According to r2SCAN+rVV10, the reaction GaCl3(g) → GaCl2* + Cl* (dissociative adsorption) at two neighbouring top atoms (bare Si and bare Si) on H-terminated Si(111) except at the reaction site (1.15 nm² slab cell) (remark: this method missed its lab check on barriers; no saddle was found) has an activation barrier (from the start of the path) of 0.00 eV. At the RPBE//r2SCAN+rVV10 level, the reaction BuCN → C5H8N* + H* (by C-H scission; BuCN = pentanenitrile) on clean Ru(0001) (lateral cell area: 1.01 nm²) (remark: r2SCAN+rVV10 missed its lab check on barriers) shows an activation barrier (from the adsorbed state) of 1.02 eV and a transition-state energy (relative to the separated reactants) of 0.43 eV. At the optB88-vdW//r2SCAN+rVV10 level, the reaction Ru(PhEt)(Et-chd·H)* + H2 → RuH(PhEt)* + Et-chd·H2 on methylated amorphous SiO2 (a model of SiOCH), with 2.8 Si-CH3 and 1.4 OH per nm², carrying the product of O-H* + Ru(PhEt)(Et-chd) → O-Ru(PhEt)(Et-chd·H)* (lateral cell area: 1.45 nm²) (remark: not checked against measurements; a higher saddle may lie on the way; a lower path may exist; an unconfirmed saddle; its electronic state is in doubt; one patch of a glass that a learned potential made; the slab may have a lower form) shows an activation barrier (from the adsorbed state) of 1.30 eV and a transition-state energy (relative to the separated reactants) of 1.21 eV. At the HSE06-D3(BJ)//r2SCAN+rVV10 level, the reaction SiH4(g) → SiH3* + H* (dissociative adsorption) at the two atoms of one dimer (bare Ge and bare Ge) on clean Si(001)-2×1 capped by two atomic layers of Ge (2.36 nm² slab cell) (remark: r2SCAN+rVV10 missed its lab check on barriers) shows an activation barrier (from the adsorbed state) of 0.70 eV, a transition-state energy (relative to the separated reactants) of 0.27 eV, a reverse barrier of 1.87 eV and an overall barrier (largest rise from any state to a later one) of 0.70 eV. At the HSE06-D3(BJ)//r2SCAN+rVV10 level, the etch step (*N)2(*NH)SiF + HF(g) → (*N)2SiF2···*NH2 (HF adding across the Si-N back bond (to *NH); biaxially strained by -4%) on β-Si₃N₄(0001) surface with 6.0 NH₂ groups and 6.0 NH groups per nm² (periodic slab with a lateral area of 1.38 nm²) (remark: r2SCAN+rVV10 missed its lab check on barriers; a lower path may exist) shows an activation barrier (from the adsorbed state) of 1.48 eV, a transition-state energy (relative to the separated reactants) of 1.02 eV and a reverse barrier of 0.64 eV. At the RPBE//r2SCAN+rVV10 level, the reaction HfCl4 → HfCl3* + Cl* (dissociative adsorption) on bare InAs(110) (1.57 nm² cell) (remark: r2SCAN+rVV10 missed its lab check on barriers) shows an activation barrier (from the adsorbed state) of 0.35 eV, a transition-state energy (relative to the separated reactants) of 0.49 eV, a reverse barrier of -0.02 eV and an overall barrier (largest rise from any state to a later one) of 0.50 eV. According to rev-vdW-DF2//r2SCAN+rVV10, the reaction Al(CH3)3(g) + H* → Al(CH3)2* + CH4(g) (exchange with a surface group; the molecule's C atom bonds to the surface group's H atom, and the rest of the molecule stays on the surface) at a surface N adatom on H-covered GaN(0001)-(2×2) surface with N adatoms (1.05 nm² slab cell) (remark: not checked against measurements; a lower path may exist) has an activation barrier (from the adsorbed state) of 0.85 eV, a transition-state energy (relative to the separated reactants) of 0.05 eV, a reverse barrier (from the adsorbed products) of 1.48 eV and an overall barrier (largest rise from any state to a later one, desorption included) of 0.85 eV. According to rev-vdW-DF2//r2SCAN+rVV10, the reaction [C4H9S]* + Ru(EtCp)2 → EtCp* + [C4H9S]Ru(EtCp) (Ru(EtCp)2 = bis(ethylcyclopentadienyl)ruthenium) at a full inhibitor layer of butanethiol (bound by BuSH → C4H9S* + ½ H2; 5.6 per nm²) on TiN(100) (clean surface) (lateral cell area: 1.78 nm²) (remark: not checked against measurements; from a constrained structure, not a true saddle; its electronic state is in doubt; the reference layer relaxed to a lower form) has an activation barrier (from the adsorbed state) of 8.01 eV. According to HSE06-D3(BJ)//r2SCAN+rVV10, the reaction C6H6N* + H2 → aniline + H* at a full inhibitor layer of aniline (bound by aniline + OH* → C6H6N* + H2O; 4.2 per nm²) on amorphous HfO₂ with 6.7 OH/nm² (lateral cell area: 1.19 nm²) (remark: r2SCAN+rVV10 missed its lab check on layers' densities and losses; a lower path may exist; one patch of a glass that a learned potential made) has an activation barrier (from the adsorbed state) of 1.03 eV and a transition-state energy (relative to the separated reactants) of 0.96 eV. At the r2SCAN+rVV10 level, the reaction N-H* + HfCp2Cl2 → N-Hf(C5H5)2Cl* + HCl (HfCp2Cl2 = dichlorobis(cyclopentadienyl)hafnium) on AlN(0001) slab in which three of every four top aluminum atoms carry NH₂ and the fourth carries NH₃ (lateral cell area: 1.00 nm²) (remark: this method missed its lab check on barriers; a higher saddle may lie on the way; the polar slab has an unscreened field) shows an activation barrier (from the adsorbed state) of 1.89 eV and a transition-state energy (relative to the separated reactants) of 1.14 eV. At the HSE06-D3(BJ)//r2SCAN+rVV10 level, the ligand transfer F* + Si(CH3)3(NMe2) → NMe2* + SiF(CH3)3, which hands NMe2 to a top In atom (originally bonded to 3 O and 3 F) on fluorinated (111) facet of bixbyite In₂O₃ carrying 3.4 F per square nanometre (lateral cell area of 1.78 nm²) (remark: r2SCAN+rVV10 missed its lab check on barriers; a higher saddle may lie on the way; the barrier may be largely the molecule's release from another site) shows an activation barrier (from the adsorbed state) of 1.76 eV, a transition-state energy (relative to the separated reactants) of 0.75 eV and a reverse barrier (from the adsorbed products) of 0.63 eV. At the HSE06-D3(BJ)//r2SCAN+rVV10 level, the reaction HfCp2Me2 → Hf(C5H5)2Me* + Me* (HfCp2Me2 = bis(cyclopentadienyl)dimethylhafnium) on amorphous Al₂O₃ with 7.2 OH/nm² (lateral cell area: 1.11 nm²) (remark: r2SCAN+rVV10 missed its lab check on barriers; includes a surface proton's move; one patch of a glass that a learned potential made; other bonds change too; the slab has a lower form) shows an activation barrier (from the adsorbed state) of 1.19 eV.